Computed values

- epsilon-nickel nitride: phonons alone in PBEsol, at 300 K electron mean free path λ (300 K) 6.4 nm
- rubidium nickel mercury sulfide RbNi3HgS2 in #166: phonons alone in PBEsol, at 300 K electron mean free path λ (300 K) 25.4 nm
- Ca-Rh-In compound CaRhIn5 in #123: phonons alone in PBEsol, at 300 K electron mean free path λ (300 K) 12.0 nm
- barium aluminum germanide Ba4AlGe3 in #25: phonons alone in PBEsol, at 300 K electron mean free path λ (300 K) 3.3 nm